DFT results

| Crystal | Symmetry | experimental value | Theory | net magnetization [Bohr magnetons per atom] |
|---|---|---|---|---|
| Zr₆NiGa₂ | No. 189 | - | r²SCAN | 0.08 |
| BeAlAsTe | No. 31 | - | r2SCAN+rVV10 | 0.00 |
| orthorhombic manganese phosphide | - | saturation moment per atom 0.6 μB | r²SCAN | 0.00 |
| Mn₂ScNbO₆ | No. 146 | - | r2SCAN+U | 0.00 |
| Li4Os2O7 | P-1 | - | r²SCAN | 0.00 |
| AgSbF₉ | No. 1 | - | r2SCAN+rVV10 | 0.00 |
| GaGe₂ | No. 138 | - | r²SCAN | 0.00 |
| RbTl₃ | No. 194 | - | r²SCAN | 0.00 |
| K₂TiAt₂I₄ | No. 128 | - | r2SCAN+rVV10 | 0.00 |
| CsBe₂F₅ | No. 157 | - | GGA-PBE | 0.00 |
| CsScCl4 | P-62m | - | r2SCAN+rVV10 | 0.00 |
| Ba₂MnInO₅ | No. 46 | - | r2SCAN+U | 0.00 |
| Ra5SnSbI3 | Cm | - | r2SCAN+rVV10 | 0.00 |
| Cs2AgScF6 | Fm-3m | - | r²SCAN | 0.00 |
| RbKSn₂I₆ | No. 146 | - | r2SCAN+rVV10 | 0.00 |
| PtSeI | No. 2 | - | rev-vdW-DF2 | 0.00 |
| CsInI₃ | No. 62 | - | r2SCAN+rVV10 | 0.00 |
| HgZnGeS₄ | No. 82 | - | HSE | 0.00 |
| ScNbPt₂Sn₂ | No. 122 | - | GGA-PBE | 0.00 |
| YSc₆NCl₁₂ | No. 148 | - | r2SCAN+rVV10 | 0.00 |
| Rb₆SrS₄ | No. 186 | - | r²SCAN | 0.00 |
| Be₂Al₂O₅ | No. 12 | - | GGA-PBE | 0.00 |
| Mn₄B₃ | No. 15 | - | GGA-PBE | 0.10 |
| Cs2BeSiS4 | Imm2 | - | GGA-PBE | 0.00 |
| Ba₂GeP₂ | No. 14 | - | r2SCAN+rVV10 | 0.00 |
| Cs₆RbPdTe₂ | No. 2 | - | GGA-PBE | 0.00 |
| Sr₈Mn₂FeN₈ | No. 12 | - | r²SCAN | 0.00 |
| Ti3Se2S2Br4 | P2/m | - | r²SCAN | 0.00 |
| RbTi₂OTe₂ | No. 123 | - | r2SCAN+rVV10 | 0.00 |
| Th3C4N2 | C2/m | - | r²SCAN | 0.00 |
| AuAlO2 | R-3m | - | r2SCANh | 0.00 |
| TlTe₃ | No. 127 | - | r2SCAN+rVV10 | 0.00 |